{"compound": "GaMgPd2", "space_group": "No. 225", "method": "DFT (LDA)", "ΔH_f [eV atom⁻¹]": -0.73}